Simulation summary

crystal	case	functional	remark	result
Ru(0001), with a quarter layer of O in hcp hollows (2×2)	band of the antisymmetric Ti-O stretch of O bonded to three Ru and Ti (mixed with the Ru-O stretch of O bonded to three Ru and Ti; symmetric Ti-N stretch of N bonded to two C and Ti; one mode per cell) at the reacting site after the step Ti(NMe2)4 → Ti(NMe2)3* + NMe2*, 1.0 nm² cell	DFT-PBEsol	not checked against measurements; the product may have lower forms	IR intensity per cell from the dynamic dipole normal to the surface 14 km/mol
interstitial H in non-crystalline Ga-Sn oxide of metal ratio Ga:Sn = 1:1	-	hybrid DFT (HSE06)	a learned potential made the glass; not checked against measurements; only 5 of 12 sites gave a value	inter-site standard deviation of the lowest single-step barrier, metal-bound H to hydroxyl, charge -1 0.24 eV